Calculated properties

According to ωB97M-V//r2SCAN+rVV10, PCl₃ on fluorinated m-HfO₂(1̄11), surface F density 18.3 × 10¹⁴ cm⁻² (associative (non-dissociative) adsorption at 0.76 nm⁻²) (remark: not checked against measurements; the surface is metastable, as it has a lower form) has an adsorption energy (negative if bound) of -0.58 eV. According to rev-vdW-DF2//r2SCAN+rVV10, octamethylcyclotetrasiloxane adsorbed on hydroxylated α-Al2O3(0001), with 15.3 bridging OH per nm² (coverage 0.73 per nm², intact) (remark: not checked against measurements) has an adsorption energy (negative if bound) of -0.90 eV. At the RPBE-D3//r2SCAN+rVV10 level, atomic H adsorbed on Ge(100)-(2×1), with one H on each dimer atom (coverage 0.78 per nm²) (remark: not checked against measurements; at best metastable, as a reacted form is lower in r2SCAN+rVV10; a bond of the surface opens) shows an adsorption energy (negative if bound) of -1.38 eV and an adsorption energy (against half a free H2 molecule) of 0.90 eV. According to rev-vdW-DF2//r2SCAN+rVV10, Co(CO)₃(NO) adsorbed on the (0001) face of β-Si₃N₄ carrying 6.0 × 10¹⁴ cm⁻² NH₂ and 6.0 × 10¹⁴ cm⁻² NH (associative (non-dissociative) adsorption at 0.67 nm⁻²) (remark: not checked against measurements) has an adsorption energy (negative if bound) of -0.32 eV. At the rev-vdW-DF2//r2SCAN+rVV10 level, (2,4-dimethylpentadienyl)(ethylcyclopentadienyl)ruthenium adsorbed on 4H-SiC(0001), with one OH on each top Si atom (associative (non-dissociative) adsorption at 1.02 nm⁻²) (remark: not checked against measurements; an idealized termination) shows an adsorption energy (negative if bound) of -0.64 eV. At the r2SCAN+rVV10 level, Cr(CO)₆ on Si₀.₅Ge₀.₅(100)-(2×1):H, one H on every dimer atom (associative (non-dissociative) adsorption at 0.82 nm⁻²) (remark: not checked against measurements; one random arrangement of the alloy) shows an adsorption energy (negative if bound) of -0.41 eV. According to RPBE//rev-vdW-DF2, BHF₂ on the (111) surface of molybdenum (remark: the same calculation in rev-vdW-DF2 missed its lab check) has an adsorption energy (negative if bound) of -0.60 eV and a formation energy (against HF(g), BH3(g) and H2(g)) of -3.32 eV. At the ωB97M-V//r2SCAN+rVV10 level, HfCp(NMe2)3 adsorbed on amorphous SiO2 with 4.1 Si-CH3 per nm² (associative (non-dissociative) adsorption at 0.69 nm⁻²) (remark: not checked against measurements; one small patch, and a learned potential made the glass) shows an adsorption energy (negative if bound) of -0.85 eV. According to HSE06-D3//r2SCAN+rVV10, Si₂H₆ adsorbed on Si(111)-(1×1)-H with monolayer H termination of the top Si atoms (associative (non-dissociative) adsorption at 0.87 nm⁻²) (remark: not checked against measurements) has an adsorption energy (negative if bound) of -0.33 eV. According to r2SCAN+rVV10//rev-vdW-DF2, C₂H₂ on the (101̄1) surface of ruthenium (remark: the same calculation in rev-vdW-DF2 missed its lab check) has an adsorption energy (negative if bound) of -3.71 eV and a formation energy (against CH4(g) and H2(g)) of 1.20 eV. According to RPBE//rev-vdW-DF2, adsorbed AlH₃ on Al/Rh-terminated RhAl(110) (remark: the same calculation in rev-vdW-DF2 missed its lab check) has an adsorption energy (negative if bound) of -2.74 eV and a formation energy (against Al(s) and H2(g)) of -1.45 eV. At the rev-vdW-DF2 level, NbCp(CO)4 adsorbed on Si-terminated NbSi2(10-12) (remark: this method missed its lab check; some starts fell apart, so it may be short-lived) shows an adsorption energy (negative if bound) of -1.59 eV and a formation energy (against Nb(s), CH4(g), H2O(g) and H2(g)) of 11.34 eV. According to ωB97M-V//r2SCAN+rVV10, hexafluoroacetylacetone (enol) adsorbed on hydroxylated monoclinic ZrO2(-111), with 4.5 bridging OH per nm² (coverage 0.75 per nm², intact) (remark: not checked against measurements; at best metastable, as a reacted form is lower in r2SCAN+rVV10; a bond of the surface opens) has an adsorption energy (negative if bound) of -1.84 eV. According to r2SCAN+rVV10, SiH2(NMe2)2 adsorbed on bare CoSi2(111), ending in a Si-Co-Si trilayer (associative (non-dissociative) adsorption at 0.91 nm⁻²) (remark: not checked against measurements; partly dissociated, with a bond stretched by over 18%) has an adsorption energy (negative if bound) of -2.41 eV. According to RPBE-D3//r2SCAN+rVV10, adsorbed HCOOH on rutile TiO₂(110) after chlorination to 2.6 terminal plus 2.6 bridging Cl per nm² (associative (non-dissociative) adsorption at 0.87 nm⁻²) (remark: not checked against measurements; depends on the slab's thickness) has an adsorption energy (negative if bound) of -1.03 eV. According to rev-vdW-DF2, BuNH2 adsorbed on TiN(111), with a full layer of O in the places of the next N (coverage 1.08 per nm², intact) (remark: not checked against measurements; an idealized termination; a bond of the surface opens) has an adsorption energy (negative if bound) of -1.02 eV. At the RPBE level, NH₃ on clean W(110) (associative (non-dissociative) adsorption at 0.88 nm⁻²) (remark: the same calculation in r2SCAN+rVV10 missed its lab check) shows an adsorption energy (negative if bound) of -0.78 eV. According to optB88-vdW//rev-vdW-DF2, the cyclo[CH₂CH₂CH₂CH₂CH₂CH₂] surface species on cobalt (0001) (remark: the same calculation in rev-vdW-DF2 missed its lab check) has an adsorption energy (negative if bound) of -0.69 eV and a formation energy (against CH4(g) and H2(g)) of 3.13 eV. According to ωB97M-V//r2SCAN+rVV10, acetic acid adsorbed on AlN(0001), with NH2 on three in four of the top Al atoms and NH3 on the rest (associative (non-dissociative) adsorption at 1.00 nm⁻²) (remark: not checked against measurements; the slab has an unscreened polarization field; at best metastable, as a reacted form is lower in r2SCAN+rVV10) has an adsorption energy (negative if bound) of -0.57 eV. At the RPBE//rev-vdW-DF2 level, CH3NCH2 adsorbed on Si-terminated hexagonal MoSi2(10-11) (remark: the same calculation in rev-vdW-DF2 missed its lab check) shows an adsorption energy (negative if bound) of -0.94 eV and a formation energy (against CH4(g), NH3(g) and H2(g)) of 2.38 eV. According to r2SCAN+rVV10//rev-vdW-DF2, adsorbed CH₂CCHCCH on Al/Ir-terminated IrAl(110) (remark: the same calculation in rev-vdW-DF2 missed its lab check) has an adsorption energy (negative if bound) of -4.08 eV and a formation energy (against CH4(g) and H2(g)) of 6.25 eV. According to r2SCAN+rVV10//rev-vdW-DF2, Cu(dmap)2 adsorbed on Al-terminated θ-CuAl2(001) (dmap: 1-dimethylamino-2-propoxide) (remark: the same calculation in rev-vdW-DF2 missed its lab check) has an adsorption energy (negative if bound) of -4.61 eV and a formation energy (against Cu(s), CH4(g), H2O(g), NH3(g) and H2(g)) of 6.91 eV. According to rev-vdW-DF2, adsorbed SiCl₃CH₃ on Co/Si-terminated CoSi(100) (remark: this method missed its lab check; an adsorbed state has a lower form, perhaps behind a barrier) has an adsorption energy (negative if bound) of -0.70 eV and a formation energy (against CH4(g), SiH4(g), HCl(g) and H2(g)) of -3.08 eV. According to vdW-DF2, 2-butyne adsorbed on bare Cu(111) (associative (non-dissociative) adsorption at 1.14 nm⁻²) (remark: the same calculation in r2SCAN+rVV10 missed its lab check) has an adsorption energy (negative if bound) of -0.10 eV. According to r2SCAN+rVV10, SiMe4 adsorbed on bare amorphous InGaZnO4 (associative (non-dissociative) adsorption at 0.86 nm⁻²) (remark: not checked against measurements; one small patch, and a learned potential made the glass) has an adsorption energy (negative if bound) of -0.85 eV. According to r2SCAN+rVV10, H2O adsorbed on fluorinated hexagonal La2O3(0001), with 15.0 F per nm² (coverage 0.83 per nm², intact) (remark: not checked against measurements; one of several forms of this termination; the surface is metastable, as it has a lower form; a bond of the surface opens) has an adsorption energy (negative if bound) of -0.83 eV. At the r2SCAN+rVV10//rev-vdW-DF2 level, O2 adsorbed on Rh(111) precovered with 1.9 (EtCp) per nm² (1.57 nm² cell) (remark: the same calculation in rev-vdW-DF2 missed its lab check on clean surfaces; the slab's lower magnetic state isn't used) shows an adsorption energy (negative if bound) of -2.00 eV. According to HSE06-D3//r2SCAN+rVV10, benzotriazole adsorbed on bare monoclinic WO3(001) (associative (non-dissociative) adsorption at 0.92 nm⁻²) has an adsorption energy (negative if bound) of -1.36 eV. At the rev-vdW-DF2 level, AlH₂(CH₃O)* on Al-terminated Al₃Ta(110) (remark: this method missed its lab check) shows an adsorption energy (negative if bound) of -2.49 eV and a formation energy (against Al(s), CH4(g), H2O(g) and H2(g)) of -1.24 eV. At the optB88-vdW//rev-vdW-DF2 level, SiH2I2 adsorbed on Si-terminated PtSi(011) (axes b < a < c) precovered with 3.8 CH2CHCH2 per nm² (1.58 nm² of surface per periodic cell) (remark: the same calculation in rev-vdW-DF2 missed its lab check on clean surfaces) shows an adsorption energy (negative if bound) of -0.70 eV. According to optB88-vdW//rev-vdW-DF2, O₃(ad) on an Ir(111) slab preloaded with 3.1 acac ligands per nm² (1.61 nm² cell, acac: acetylacetonate) (remark: the same calculation in rev-vdW-DF2 missed its lab check on clean surfaces; the layer rearranges into a higher form than its reference, and a lower one may exist; an adsorbed state may be short-lived; it may split as it lands; the layer has a lower arrangement that the search missed; the search may have missed a lower arrangement of the layer) has an adsorption energy (negative if bound) of -2.76 eV. According to RPBE//rev-vdW-DF2, adsorbed CH₄ on Al/Ni-terminated NiAl(110) (remark: the same calculation in rev-vdW-DF2 missed its lab check) has an adsorption energy (negative if bound) of 0.05 eV.